{"formula": "fergusonite SmNbO₄(010) slab", "case": "slab: large", "xc": "the study of adsorption in HSE06 (starting from r2SCAN's structures)", "E_ads of NH₃ (HSE06) [eV]": -0.89}
{"formula": "Ca₂Al₂O₅(010) slab", "sg": "Ima2", "xc": "the study of adsorption in HSE06 (starting from r2SCAN's structures)", "E_ads of NH₃ (HSE06) [eV]": -1.67}
{"formula": "LiGe₂N₃(110) slab", "sg": "Cmc2₁", "xc": "the study of adsorption in HSE06 (starting from r2SCAN's structures)", "E_ads of NH₃ (HSE06) [eV]": -1.43}
{"formula": "CuPt-ordered GaAlAs2", "sg": "R3m", "case": "(11-20) surface, slab: large", "xc": "the study of adsorption in HSE06 (starting from r2SCAN's structures)", "E_ads of NH₃ (HSE06) [eV]": -1.53}